Computed values

[RPBE ΔSCF on r2SCAN+rVV10 geometries] bare Rh(111), Si atom (bonded to 2 C and 2 Cl) of intact adsorbed SiMe2Cl2, coverage 1.01 per nm² (remark: not checked against measurements; at best metastable, as a reacted form is lower): core-level Si 2p3/2 binding-energy shift (relative to Si bonded to 2 C and 2 Cl in gaseous SiMe2Cl2, after adding the adsorbate-free surface's work function) = -0.84 eV
[PBEsol ΔSCF on r2SCAN+rVV10 geometries] amorphous Al2O3 surface at a coverage of 7.2 OH per nm², Si atom (in Cl5Si2; bonded to 2 Cl and Si, and to O of the surface) of the adsorbed product of the step O-H* + Si2Cl6 → O-Si(SiCl3)Cl2* + HCl (SiCl3 = trichlorosilyl), coverage = 0.90/nm2 (remark: not checked against measurements; one small patch, and a learned potential made the glass; the surface is metastable, as it has a lower form; the product may have lower forms): core-level Si 2p3/2 binding-energy shift (relative to Si bonded to 3 Cl and Si in gaseous Si2Cl6) = -1.89 eV
[HSE06 ΔSCF on r2SCAN+rVV10 geometries] bare Si0.5Ge0.5(100) in the p(2×2) buckled-dimer reconstruction, Si atom (in Cl3Si; bonded to 3 Cl, and to Ge of the surface) of reacted SiCl4 (split into Cl3Si (on Ge) and Cl (on Si)), coverage = 0.82/nm2 (remark: not checked against measurements; one random arrangement of the alloy; other products may be lower): core-level Si 2p3/2 binding-energy shift (relative to Si bonded to 4 Cl in gaseous SiCl4) = -2.93 eV
[r2SCAN ΔSCF on r2SCAN+rVV10 geometries] bare cubic TaN(100), distorted, Si atom (bonded to 3 H and Si, and to N of the surface) of intact adsorbed Si2H6, coverage 0.65 per nm² (remark: not checked against measurements; the thin slab distorts; the surface is metastable, as it has a lower form; the slab is probably too thin, so it may be 0.4 eV off; at best metastable, as a reacted form is lower): core-level Si 2p3/2 binding-energy shift (relative to Si bonded to 3 H and Si in gaseous Si2H6, after adding the adsorbate-free surface's work function) = -2.02 eV, initial-state part of the Si 2p3/2 shift (relative to Si bonded to 3 H and Si in gaseous Si2H6, after adding the adsorbate-free surface's work function) = 1.10 eV, final-state (screening) part of the Si 2p3/2 shift (relative to Si bonded to 3 H and Si in gaseous Si2H6, after adding the adsorbate-free surface's work function) = -3.12 eV
[r2SCAN ΔSCF on r2SCAN+rVV10 geometries] bare Mo(110), Si atom (bonded to 2 F, and to 3 Mo of the surface) of intact adsorbed SiF2, coverage 0.89 per nm² (remark: not checked against measurements): core-level Si 2p3/2 binding-energy shift (relative to Si bonded to 2 F in gaseous SiF2, after adding the adsorbate-free surface's work function) = -5.12 eV, initial-state part of the Si 2p3/2 shift (relative to Si bonded to 2 F in gaseous SiF2, after adding the adsorbate-free surface's work function) = -0.43 eV, final-state (screening) part of the Si 2p3/2 shift (relative to Si bonded to 2 F in gaseous SiF2, after adding the adsorbate-free surface's work function) = -4.69 eV
[PBEsol ΔSCF on r2SCAN+rVV10 geometries] pristine (0001) facet of β-phase Si3N4, Si atom (bonded to 3 H and Si; 2.5 Å above the adsorbate-free surface's top heavy atom) of intact adsorbed Si2H6, coverage = 0.67/nm2 (remark: not checked against measurements; the surface is metastable, as it has a lower form; at best metastable, as a reacted form is lower): core-level Si 2p3/2 binding-energy shift (relative to Si bonded to 3 H and Si in gaseous Si2H6) = -0.59 eV
[r2SCAN ΔSCF on r2SCAN+rVV10 geometries] bare Si(100), with buckled dimers (p(2×2)), Si atom (in Cl2Si; bonded to 2 Cl, and to 2 Si of the surface) of the adsorbed product of the step SiCl3* → SiCl2* + Cl* (earlier: Si2Cl6 dissociates at its bond to SiCl3; SiCl3 = trichlorosilyl), coverage 0.85 per nm² (remark: not checked against measurements; the product may have lower forms): core-level Si 2p3/2 binding-energy shift (relative to Si bonded to 3 Cl and Si in gaseous Si2Cl6) = -2.95 eV, initial-state part of the Si 2p3/2 shift (relative to Si bonded to 3 Cl and Si in gaseous Si2Cl6) = -0.64 eV, final-state (screening) part of the Si 2p3/2 shift (relative to Si bonded to 3 Cl and Si in gaseous Si2Cl6) = -2.31 eV
[HSE06 ΔSCF on r2SCAN+rVV10 geometries] amorphous SiO2 after drying, with 1.4 free OH/nm² and exposed, strained Si centers, Si atom (bonded to H and 3 N) of intact adsorbed SiH(NMe2)3, coverage = 0.69/nm2 (remark: not checked against measurements; one small patch, and a learned potential made the glass; the surface is metastable, as it has a lower form; at best metastable, as a reacted form is lower): core-level Si 2p3/2 binding-energy shift (relative to Si bonded to H and 3 N in gaseous SiH(NMe2)3) = 1.39 eV
[r2SCAN ΔSCF on r2SCAN+rVV10 geometries] Ru(0001) surface with a 1/4 ML p(2×2) oxygen adlayer in hcp hollow sites, Si atom (in Cl3Si; bonded to 3 Cl, and to O of the surface) of the adsorbed product of the step Si2Cl6 → SiCl3* + SiCl3* (SiCl3 = trichlorosilyl), coverage = 0.99/nm2 (remark: not checked against measurements; the product may have lower forms): core-level Si 2p3/2 binding-energy shift (relative to Si bonded to 3 Cl and Si in gaseous Si2Cl6, after adding the adsorbate-free surface's work function) = -1.53 eV, initial-state part of the Si 2p3/2 shift (relative to Si bonded to 3 Cl and Si in gaseous Si2Cl6, after adding the adsorbate-free surface's work function) = 0.33 eV, final-state (screening) part of the Si 2p3/2 shift (relative to Si bonded to 3 Cl and Si in gaseous Si2Cl6, after adding the adsorbate-free surface's work function) = -1.86 eV
[r2SCAN ΔSCF on r2SCAN+rVV10 geometries] pristine (-111) facet of m-HfO2, Si atom (bonded to 4 O, and to O of the surface) of intact adsorbed Si(OEt)4, coverage = 0.76/nm2 (remark: not checked against measurements): core-level Si 2p3/2 binding-energy shift (relative to Si bonded to 4 O in gaseous Si(OEt)4) = 0.77 eV, initial-state part of the Si 2p3/2 shift (relative to Si bonded to 4 O in gaseous Si(OEt)4) = 2.13 eV, final-state (screening) part of the Si 2p3/2 shift (relative to Si bonded to 4 O in gaseous Si(OEt)4) = -1.36 eV
[PBEsol ΔSCF on r2SCAN+rVV10 geometries] bare Ta(110) slab, Si atom (in SiH; bonded to H, and to 4 Ta of the surface) of reacted SiH2Cl2 (split into SiH (on Ta), H (on Ta) and 2 × Cl (on Ta)), coverage = 0.81/nm2 (remark: not checked against measurements; other products may be lower): core-level Si 2p3/2 binding-energy shift (relative to Si bonded to 2 H and 2 Cl in gaseous SiH2Cl2, after adding the adsorbate-free surface's work function) = -5.46 eV
[PBEsol ΔSCF on r2SCAN+rVV10 geometries] hydroxyl-covered wurtzite-type ZnO(0001) bearing 5.6 bridge-bonded OH groups per square nanometer, Si atom (bonded to 3 H, and to O of the surface) of intact adsorbed SiH4, coverage = 0.92/nm2 (remark: not checked against measurements; the slab has an unscreened polarization field; at best metastable, as a reacted form is lower; a bond of the surface opens): core-level Si 2p3/2 binding-energy shift (relative to Si bonded to 4 H in gaseous SiH4) = -2.96 eV